{"formula": "α-cristobalite SiO2(101) surface with 4.9 single silanol groups/nm²", "case": "reaction O-Sn(NMe2)2(OH)* + H2O → O-Sn(NMe2)(OH)2* + HNMe2 (co-reactant's ligand exchange; following O-H* + Sn(NMe2)4 → O-Sn(NMe2)3* + HNMe2 and then O-Sn(NMe2)3* + H2O → O-Sn(NMe2)2(OH)* + HNMe2; the grafted Sn is bonded to one O of the surface), periodic cell with a 1.63 nm² cross section", "xc": "r2SCAN+rVV10", "zero-point correction to the activation barrier (from the adsorbed state) [eV]": -0.07, "zero-point correction to the transition-state energy (relative to the separated reactants) [eV]": 0.07, "zero-point correction to the adsorption energy before reaction [eV]": 0.14, "zero-point correction to the reaction energy (from the separated reactants to the separated products) [eV]": 0.09}
{"formula": "Ge(001) surface with a 2×1 surface unit cell and H termination", "case": "reaction SnCl4(g) + H* → SnCl3* + HCl(g) (exchange with a surface group; the two bonds swap partners) at a surface Sn atom next to Ge, 2.56 nm² slab cell", "xc": "r2SCAN+rVV10", "zero-point correction to the activation barrier (from the adsorbed state) [eV]": -0.09, "zero-point correction to the transition-state energy (relative to the separated reactants) [eV]": -0.07, "zero-point correction to the adsorption energy before reaction [eV]": 0.02, "zero-point correction to the reaction energy (from the separated reactants to the separated products) [eV]": -0.01}